With r²SCAN, we obtain for He_{i} in Ni2Si [Pnma] (most stable site, He next to 2 Ni, host Ni displaced off the lattice sites) a d_min(He-Ni) of 1.59 angstrom and a distance from He to the nearest ideal Ni lattice site (vacant) of 0.73 angstrom.